First-principles data

Calculations on an ordered monolayer of the alcohol C8H18O (R-OH → RO* + ½ H2, R = octyl) on clean RuAl(110) with r2SCAN+rVV10 on rev-vdW-DF2 geometries (remark: not checked against measurements; r2SCAN+rVV10's magnetism here may be an artefact; a small difference, which magnifies errors) yield an incremental reaction energy per added molecule (3.19 → 3.99 nm⁻², negative if exothermic) of -1.9 eV and an incremental reaction energy per added molecule (3.99 → 5.32 nm⁻², negative if exothermic) of -1.6 eV.

With rev-vdW-DF2, we obtain for an ordered monolayer of C6H6O (R-OH → RO* + H*, R = phenyl, H* on a surface anion) on bare monoclinic WO3(001) (remark: not checked against measurements; a small difference, which magnifies errors; at one density or more, protons moved, so the layer isn't quite the equation's product) an incremental reaction energy per added molecule (1.84 → 3.69 nm⁻², negative if exothermic) of -1.4 eV.

Calculations on an ordered monolayer of the phosphonic acid C11H25O3P (R-PO(OH)2 → RPO3H* + H*, R = undecyl, H* on a surface anion) on uncoated rutile-phase SnO2(110) with r2SCAN+rVV10 on rev-vdW-DF2 geometries (remark: not checked against measurements; sensitive to the slab's thickness; a small difference, which magnifies errors; at one density or more, a proton has passed between the heads, so the equation gives their average form; at one density or more, protons moved, so the layer isn't quite the equation's product) yield an incremental reaction energy per added molecule (2.33 → 3.11 nm⁻², negative if exothermic) of -3.0 eV.

With rev-vdW-DF2, we obtain for an ordered monolayer of the alcohol C8H18O (R-OH → RO* + H*, R = octyl, H* on a surface anion) on clean monoclinic ZrO2(001) (remark: not checked against measurements; the surface may rebuild to a lower form; a small difference, which magnifies errors) an incremental reaction energy per added molecule (2.48 → 3.73 nm⁻², negative if exothermic) of -2.5 eV.